Q: What does r2SCAN give for the (001) surface of Ca2TiO4 [I4/mmm]?
A: The γ$_{surf}$ is 1.02 J m⁻².

Q: What does r2SCAN give for the (01$\bar{1}$5) rhombohedral Hf$_2$N$_2$Zr surface [R$\bar{3}$m]?
A: The γ$_{surf}$ is 1.71 J m⁻².

Task: estimate the r2SCAN result for the (001) tetragonal Al$_2$Au$_7$Cd surface [I4/mmm].
Answer: γ$_{surf}$ 0.96 J m⁻²

Q: What does r2SCAN give for the (10-10) surface of TcIr [P-6m2]?
A: The γ$_{surf}$ is 3.13 J m⁻².

Q: What does r2SCAN give for the (0001) surface of HfRe2 [P63/mmc]?
A: The γ$_{surf}$ is 3.19 J m⁻².

Task: estimate the r²SCAN+U result for a (010)-oriented surface of BaNiO₂ [Cmcm, orthorhombic] (spin-restricted).
Answer: γ$_{surf}$ 0.66 J m⁻²

Q: What does r2SCAN give for the (40$\bar{1}$) monoclinic AsP$_3$Sn$_2$Zn$_2$ surface [C2]?
A: The γ$_{surf}$ is 0.85 J m⁻².

Q: What does r2SCAN give for the (01-11) surface of Sr10O(PO4)6 [P3] (remark: may be polar)?
A: The γ$_{surf}$ is 0.85 J m⁻².